{"formula": "tetragonal Mg3SeTe2", "sg": "I-4m2", "xc": "PET-MAD-S 1.6 (machine-learned potential)", "elastic stiffness coefficient c44 [GPa]": 21.02, "VRH Poisson's ratio": 0.332, "speed of sound (longitudinal, polycrystalline) [km s⁻¹]": 4.027, "polycrystalline transverse sound velocity [km s⁻¹]": 2.020, "Debye temperature from elastic wave velocities [K]": 214.5}